Simulation summary

gaseous AlF2I⁻, doublet, anion of: difluoroiodoaluminium | ωB97X-D3(BJ) | zero-point energy 0.142 eV
electron-attachment-induced fragmentation of vapor-phase CrCl4 into CrCl3⁻ and neutral Cl | ωB97M-V//ωB97X-D3(BJ) (remark: not checked against measurements; unsure, as CCSD(T) disagrees) | thermochemical threshold energy at 0 K -1.58 eV
Cl_Ni at the (110) twin boundary of MnP-type NiSi, segregation site: most open Ni, boundary area per solute atom = 0.68 nm² | r2SCAN (remark: not checked against measurements; the solute relaxes over 1 Å off that site) | segregation energy from a substitutional site in bulk NiSi (negative if bound) -1.18 eV
amorphous InGaZnO4, In atom (bonded to 5 O; to 6 O without the defect; 3.70 Å from the defect) at interstitial H (charge -1; as a hydroxyl; nearest metals Ga at 2.2 Å, Zn at 2.3 Å, Ga at 2.7 Å, Ga at 2.7 Å and In at 3.0 Å) | HSE06 on r²SCAN geometries (remark: such values missed their lab check, which had only other elements; a learned potential made the glass; metals trap two of the electrons, and in HSE06 such forms are almost never as stable as charge +1) | quadrupole coupling C_Q of ¹¹⁵In 280 MHz
migration of atomic hydrogen out toward the stepped (321) face of molybdenum, the most weakly bound atom of an adsorbed layer of 14.4 H atoms/nm² (8 per cell), with the others left on the surface, from its most stable site 2.15 to 4.3 Å deep to that up to 2.15 Å deep, no tunneling | RPBE + harmonic transition-state theory on rescaled rev-vdW-DF2 geometries and vibrations (remark: not checked against measurements) | log10 of the rate constant in s⁻¹ (200 °C) 10.5 | log10 of the rate constant in s⁻¹ (300 °C) 11.0 | log10 of the rate constant in s⁻¹ (400 °C) 11.4
Si-Si bond scission (Si cluster model: Si(SiH3)2(OH)-SiH3, etchant: 2 × HF, solvent: water), reactants plus 3 explicit H2O, preformed etchant complex conc. 1 M, associative mechanism | ωB97M-V/C-PCM//B3LYP-D4 (remark: this method missed its lab check) | Gibbs energy barrier at 25 °C (largest rise from the reactants or any minimum reached first) 118.0 kJ/mol | log10 of the Eyring rate per bond in s⁻¹ (25 °C, 1 mol/L of preassociated etchant) -7.9
rock-salt zirconium nitride (Fm-3m, no. 225), Cr_Zr defect | PBEsol (remark: it may have changed its form; not checked against measurements) | change in formation energy at +2% biaxial strain in the (001) plane 239 meV
amorphous In-Ga mixed oxide with a molar In-to-Ga ratio of 1:5, O atom (bonded to 1 In and 2 Ga at 1.85 to 2.13 Å) (the highest in coupling of 3 such), pristine, quenched model 2 | HSE06 on r²SCAN geometries (remark: such values missed their lab check; a learned potential made the glass) | quadrupole coupling C_Q of ¹⁷O 6.03 MHz